CoIrO4 (space group Cmmm) by r²SCAN → shear modulus G 125 GPa, E-modulus 326 GPa
orthorhombic AlCo2Y2 (space group Immm) by r²SCAN → shear modulus G 35.7 GPa, E-modulus 94 GPa
MgZr2O5 (space group C2/c) by r²SCAN → shear modulus G 63 GPa, E-modulus 167 GPa
CuCdVO4 (space group Cmcm) by r²SCAN → shear modulus G 36 GPa, E-modulus 97 GPa
tetragonal AgAlS4Zn2 (space group I-4) by r²SCAN → shear modulus G 28 GPa, E-modulus 75 GPa
tetragonal Al2MnNi (space group P4/mmm) by r²SCAN → shear modulus G 77 GPa, E-modulus 188 GPa
orthorhombic O4PtV (space group Cmmm) by r2SCAN+U+rVV10 → shear modulus G 111 GPa, E-modulus 294 GPa
ScMoSi (space group Pnma) by r²SCAN → shear modulus G 92 GPa, E-modulus 230 GPa
fluorite O2Th by r²SCAN → shear modulus G 93.9 GPa, E-modulus 244 GPa [lab value: shear modulus 100 GPa (fluorite), Young's modulus 240 GPa (ceramic, 99.5% pure, not fully dense (9.25 g/cm3))]
kurgantaite SrCaB5O9Cl·H2O by r²SCAN → shear modulus G 51 GPa, E-modulus 128 GPa
inverse trirutile Cr2WO6 (space group P42/mnm) by r2SCAN+U+rVV10 → shear modulus G 113 GPa, E-modulus 292 GPa
tetragonal BiZr8 (space group I4/mmm) by r²SCAN → shear modulus G 33 GPa, E-modulus 89 GPa